DFT results

Crystal; Case; Functional; Remark; Result
a 4-atom Nb cluster on bare AlN(10-10); lowest form found, unreacted with the surface; DFT (PBEsol); "the same calculation in r2SCAN+rVV10 missed its lab check; the program warned about an electronic state; the flat form isn't level"; binding energy per atom against free atoms (positive if bound) 5.89 eV
Fe6 on S-deficient monolayer MoS2 (freestanding, one S vacancy per 16 top S sites); lowest form found, unreacted with the surface; HSE06+D3(BJ)//r2SCAN+rVV10; "the same calculation in r2SCAN+rVV10 missed its lab check; the program warned about an electronic state"; binding energy per atom against free atoms (positive if bound) 2.58 eV
5-atom antimony cluster adsorbed on the hydrogen-passivated 4H-SiC(0001) surface (one H per outermost Si); lowest form found, unreacted with the surface; rev-vdW-DF2; the same calculation in r2SCAN+rVV10 missed its lab check; "binding energy per atom against free atoms (positive if bound) 2.37 eV; energy to split into adsorbed clusters of 3 and 2 atoms 2.24 eV"
a 4-atom Nb cluster on Ta(110); lowest form found, unreacted with the surface; DFT (PBEsol); "the same calculation in r2SCAN+rVV10 missed its lab check; the program warned about an electronic state"; binding energy per atom against free atoms (positive if bound) 7.19 eV